With PBE+D3(BJ), we obtain for trigonal ordered WSe₁.₂₅Te₀.₇₅ (space group P3m1) (-0.75% biaxial strain in the (0001) plane) a volume of 21.2 A^3/atom. With MACE-MPA-0 (machine-learned potential), we obtain for Mn3Ru3In2C2 (space group P-4m2) a volume of 13.3 A^3/atom. Calculations on trigonal BeZnS₂ (space group P3m1) (-3% biaxial strain in the (0001) plane) with DFT-PBE yield a calculated energy gap of 2.81 eV. Calculations on ThCr2Si2-type BaCo₂As₂ with PET-OMat-S (machine-learned potential) yield a ΔH_f of -0.61 eV atom⁻¹. Calculations on rhombohedral ordered CdSe₀.₂Te₀.₈ (space group R3m) with Stillinger-Weber (force field) (remark: without LO-TO splitting) yield a top zone-centre optical mode of 234 cm⁻¹. Calculations on orthorhombic Ca₂SnSb (space group Amm2) with DFT (LDA) yield a DOS near E_F (about ±0.2 eV) of 0.550 states/eV per atom and an average Fermi velocity of 4.859 10⁵ m/s. With DFT (LDA), we obtain for trigonal ordered Si₀.₅Sn₀.₅ (space group P3m1) (-1.5% biaxial strain in the (0001) plane) a volume of 25.2 A^3/atom. With DFT-r2SCAN, we obtain for orthorhombic Mg₂NiAlO₅ (space group Ima2) a magnetization M of 0.11 μ_B/atom. With DFT-r2SCAN, we obtain for cubic perovskite CsCaF₃ a static dielectric constant κ of 8.1. Calculations on orthorhombic ordered W₀.₇₅Mo₀.₂₅Si₂ (space group Cmmm) (-0.5% biaxial strain in the (100) plane) with DFT-r2SCAN yield a volume of 13.3 A^3/atom. Calculations on monoclinic H₄FeNiO₄ (space group P2/m) with r²SCAN+rVV10 (remark: doubtful: it includes the strain energy of another functional's geometry) yield a ΔH_f of -1.12 eV atom⁻¹. Calculations on Mg4ZrN4 (space group P-43m) (+1.5% biaxial strain in the (001) plane, other dimensions held) with TPSS yield a directionally averaged hole effective mass (harmonic mean) of 1.226 m₀. Calculations on MgCd2Zn3O6 (space group Cm) with MACE-MPA-0+D3(BJ) (machine-learned potential) yield a bulk modulus K of 116 GPa. Calculations on orthorhombic Hf₂NbCN₂ (space group Imm2) with DFT-r2SCAN yield a volume of 11.5 A^3/atom. Calculations on tetragonal Sr₂AgGaO₄ (space group P4/mmm) (+1.5% shear strain between [110] and [001]) with DFT-PBE yield an energy difference ΔE with respect to the unstrained lattice of 0.159 meV per atom and a shear component of the stress tensor of 0.224 GPa. Calculations on tetragonal ErSbO₄ (space group I-4m2) with DFT-PBEsol yield a DOS near E_F (about ±0.2 eV) of 0.966 states/eV per atom, a spin polarization P close to the Fermi level of -100 % and a largest single-site spin moment (m_max) of 2.868 μ_B. Calculations on a sheet of Bi2Te2Se (+1% biaxial strain in its plane) with HSE06@PBE yield a calculated energy gap of 1.41 eV. Calculations on 39R-SiC (+1.5% biaxial strain in the (11-20) plane) with GFN1-xTB (tight binding) yield a calculated min. direct gap of 2.894 eV. Measurements on unstrained SiC (3C, F-43m) find a smallest direct gap of 6.0 eV (298 K). With DFT-PBEsol, we obtain for anti-Ruddlesden–Popper Ba₄As₂O (+2.4% biaxial strain in the (100) plane, other dimensions held) an effective mass of electrons of 0.21 m₀. With DFT (LDA), we obtain for α-LiBi (+2.4% uniaxial strain along [100]) (remark: doubtful: the k-mesh, or the interpolation on it, may be too coarse) a frequency of the lowest Γ-point optical mode (negative values denote imaginary frequencies) of 183.6 cm⁻¹. With vdW-DF, we obtain for ScNbO4 (space group P21/c) an effective mass of electrons of 0.80 m₀. Calculations on monoclinic HfTi₂IrSi₄ (space group Pm) (-1.2% biaxial strain in the (001) plane) with DFT-PBE yield a volume of 15.1 A^3/atom. With PET-OMat-S (machine-learned potential), we obtain for orthorhombic ordered PtGe₀.₅Si₀.₅ (space group Pmma) (+3% biaxial strain in the (001) plane, other dimensions held) an energy difference ΔE with respect to the unstrained lattice of 24.87 meV per atom and a mean in-plane stress (negative in compression) of 7.832 GPa. With PBE+U, we obtain for rhombohedral Ca₇Co₂VO₁₂ (space group R32) an a-axis length of 9.207 Å and a cell length c of 10.71 Å.